At the r²SCAN level, tantalum substituting for niobium (next to 6 C) in W4Nb2C3N3 (P3m1) (25% Ta) shows a unit-cell parameter a of 2.929 angstrom, a c-axis lattice parameter of 17.18 angstrom, a mean dopant-site bond length (CN = 6) of 2.288 angstrom and a change in average atomic volume of -0.054 %.
According to r²SCAN, Ni2RuY3 (P4/mmm) has a volume per atom of 19.3 Å^3/atom.
At the r²SCAN level, tin substituting for zinc (site 2 of 2) in Zn2Hg2CdTe5 (P1) (1 in 6) shows a unit-cell parameter a of 4.590 angstrom, a unit cell dimension b of 4.590 angstrom, a c-axis lattice parameter of 18.51 angstrom, a mean dopant-site bond length (CN = 4) of 3.061 angstrom and a change in average atomic volume of 2.626 %.
At the HSE level, a (100)-oriented surface of Ag4BaSb2 (P42/mnm) (12.7 Å film) shows an electron work function of 4.23 eV.